Computed values

one added water molecule (whole or as two hydroxyls) in amorphous In-Ga-Zn oxide (In:Ga:Zn = 2:3:1), at a site beside a void where it rests at charge 0 as two hydroxyls, with O bonded to Ga at 2.03 Å, In at 2.29 Å, In at 2.57 Å, and O bonded to Zn at 2.08 Å, In at 2.16 Å, Ga at 2.28 Å, Fermi level at the conduction band minimum, against water vapour by HSE06 (remark: a learned potential made the glass; not checked against measurements, and a related check on crystals missed; without dispersion; one site in one model) -> energy required to form the defect in charge state 0 -0.63 eV
CNC(CH2)NC adsorbed on Ru(0001) by rev-vdW-DF2 (remark: this method missed its lab check) -> formation energy E_f with respect to gaseous CH4, NH3 and H2 5.25 eV
CH2C(C)CH2 adsorbed on the Si-terminated (112) surface of tetragonal MoSi2 by optB88-vdW//rev-vdW-DF2 (remark: the same calculation in rev-vdW-DF2 missed its lab check) -> formation energy referenced to gas-phase CH4 and H2 3.75 eV
AlH(N(CH3)2) adsorbed on Al-terminated RuAl(100) by optB88-vdW//rev-vdW-DF2 (remark: the same calculation in rev-vdW-DF2 missed its lab check) -> formation energy relative to Al(s), CH4(g), NH3(g) and H2(g) 0.17 eV
oxygen vacancy (V_O) in amorphous indium gallium zinc oxide with In:Ga:Zn = 1:2:1, averaged over sites, E_F = CBM, ½O2 reference by HISS (remark: a learned potential made the glass; not checked against measurements) -> energy required to form the defect in charge state +2 5.01 eV, energy required to form the defect in charge state 0 4.01 eV
CH3CH2CH2CH2 on the (211) surface of iridium by r²SCAN+rVV10//rev-vdW-DF2 (remark: the same calculation in rev-vdW-DF2 missed its lab check) -> formation energy referenced to gas-phase CH4 and H2 1.42 eV
interstitial F in amorphous InGaZnO4 (cooled at 270 K/ps), at a site where it rests at charge -1 as a fluoride ion, with F bonded to Ga at 2.02 Å, In at 2.32 Å, Fermi level at the conduction band minimum, against ½F2 by HSE06 (remark: a learned potential made the glass; not checked against measurements; one site in one model) -> energy required to form the defect in charge state -1 -3.00 eV
Si-terminated IrSi(011) slab (axes b < a < c) carrying adsorbed CH2CHCH by rev-vdW-DF2 (remark: this method missed its lab check) -> formation energy referenced to gas-phase CH4 and H2 2.37 eV